PBEsol ΔSCF on r2SCAN geometries gives a Hf atom (bonded to 6 O at 2.04 to 2.37 Å and 1 N at 2.63 Å; 2.3 Å from the defect's centre; 2.7 Å into the monoclinic HfO2(010) from the electrode's outer plane) at an O vacancy (2.2 Å into the monoclinic HfO2(010) from the electrode's outer plane) in a stack of MIM structure with a monoclinic HfO₂(010) dielectric and TiN(001) electrodes (remark: atoms' shifts narrowly missed their lab check; one small model of the interface; the stack has a lower, rebuilt form; a final state screened by an electron from the metal, up to 1 eV under the poorly screened one; the oxide's binding energies are probably too high) a shift in Hf 4f core-electron binding energy (CEBE) on going from HfF₄ gas (vacuum-level zero) to the solid (Fermi-level zero) of -8.26 eV.